formula & space group & system & functional & remark & result \\
\hline
diamond cubic Si & Fd-3m & Ge on Si's site next to N on Si's site, charge 0, spin 1/2, about C3v symmetry, nucleus: Ge with 3 Si at 2.37 Å, part of the defect and with the most spin & PBEsol on HSE06 geometries & sensitive to the k-mesh; the isotropic part lacks core polarization & ⁷³Ge isotropic HF parameter a -57.9 MHz; anisotropic ⁷³Ge hyperfine coupling constant b (A∥ = a + 2b) -18.2 MHz \\
hydroxylated monoclinic HfO2(-111), with 2.3 terminal OH and 2.3 bridging OH per nm² & - & band of the torsion of OH bonded to Hf (mixed with the Hf-O stretch of OH bonded to Hf; one mode per cell) at the reacting site before the step O-H* + SiMe2(NMe2)2 → O-SiMe2(NMe2)* + HNMe2, 1.3 nm² cell & r2SCAN+rVV10 & not checked against measurements & integrated IR absorption intensity per cell, polarised along the surface normal 61 km/mol \\
amorphous SiO$_2$ with 4.1 OH/nm² & - & band of the bend of OH bonded to Si (mixed with the Si-O stretch of OH bonded to Si; motion of the slab's own bonds; the 2nd highest in wavenumber of 4 such; one mode per cell) at the reacting site before the step O-H* + SiMe3(NMe2) → O-SiMe2(NMe2)* + CH4, in-plane cell area of 1.5 nm² & r2SCAN+rVV10 & one small patch, and a learned potential made the glass & contribution of the assigned motion to the band 43 % \\
underdense amorphous InGaZnO$_4$ of density 4.75 g/cm³ & - & H atom (of a hydroxyl; nearest O at 1.002 and 1.61 Å; its O has Ga at 1.96 Å (which has 3 O), Ga at 2.17 Å (5 O), In at 2.22 Å (5 O)) at an O vacancy holding two H (charge +2; as one H on metal and a hydroxyl; the missing O was bonded to 1 Ga and 2 Zn; nearest metals Ga at 1.8 Å, Zn at 2.5 Å, Zn at 2.8 Å, In at 3.1 Å and Ga at 3.7 Å) & DFT (r2SCAN) & such values missed their lab check, which had only other elements; a learned potential made the glass & nuclear quadrupole coupling constant C_Q of ²H 0.186 MHz; η (EFG) 0.02 \\
Mo(110) (clean) & - & band of the up-and-down vibration of H bonded to three Mo (mixed with the in-plane vibration of H bonded to three Mo; 2 modes per cell) at the reacting site after the step H2 → H* + H* (H2 dissociates at a bond to H), in-plane cell area of 1.1 nm² & DFT (PBEsol) & not checked against measurements; the product may have lower forms & integrated IR absorption intensity per cell, polarised along the surface normal 0.4 km/mol \\
inward hopping of N at the Ru (0001) facet & - & most weakly bound atom of a 5.2 atoms/nm² N adlayer (3 per cell), the rest remaining adsorbed, from its most stable subsurface site within 2.15 Å of the surface to its most stable site at a depth of 2.15–4.3 Å & BEEF-vdW + harmonic transition-state theory on rescaled rev-vdW-DF2 geometries and vibrations & not checked against measurements & common logarithm of the first-order rate constant (s⁻¹) at 200 °C -4.3; common logarithm of the first-order rate constant (s⁻¹) at 300 °C -1.2; common logarithm of the first-order rate constant (s⁻¹) at 400 °C 0.9 \\
isolated Ti atom on a suspended pristine GaS monolayer & - & - & r2SCAN+rVV10 & not checked against measurements; the highest hop lies on one face, not in the crossing; a lower state that displaces an atom of the sheet isn't counted & through-plane migration barrier across the sheet from the deepest site 0.82 eV \\
zinc-blende GeSi & F-43m & Gd on Ge's site & DD-RSH-CAM & not converged with the cell's size; a charge may not be stable; this method missed its lab check on levels & zero-phonon transition energy for electron capture by the q = 0 defect 0.72 eV; E$_{rel}$ (e⁻ capture at q = 0) 0.25 eV; average phonon energy ⟨ħω⟩ for electron trapping at a defect of charge 0 22 meV; lower bound on the Huang–Rhys factor S for electron capture in charge state 0 11.1; classical nonradiative multiphonon (NMP) barrier for electron capture in charge state 0 0.22 eV; luminescence peak if a centre of charge 0 captures an electron radiatively 0.47 eV \\